Calculated properties

r2SCAN+rVV10 predicts that the (110) facet of Hg5Te4S (Imm2) has a surface energy of 0.30 J/m².
r2SCAN+D4 predicts that the (031) facet of AgBi3 (Imm2) has a surface energy of 0.42 J/m².
r2SCAN+rVV10 gives the (11-1) surface of WIn3Al8Sb12 (P1) (remark: may be polar) a surface energy of 0.67 J/m².
r²SCAN predicts that the (11-20) facet of LuFe2Co (R-3m) has a surface energy of 2.05 J/m².
r²SCAN predicts that the (001) facet of Ca2PdGa3 (Cm) has a surface energy of 0.78 J/m².
r²SCAN gives the (010) facet of SrNi5As3 (Cmcm) (ISPIN = 1) a surface energy of 1.23 J/m².
r2SCAN+rVV10 predicts that the (111) facet of Zr2Au3 (P4/nmm) has a surface energy of 1.77 J/m².
r²SCAN gives the (311) surface of SrGdRh4 (F-43m) a surface energy of 1.54 J/m².